Calculated properties

Calculations on the (001) surface of Bi2SO6 in C2/c, #15 (7.8 Å thick film) with GGA-PBEsol yield an ionization potential of 6.0 eV.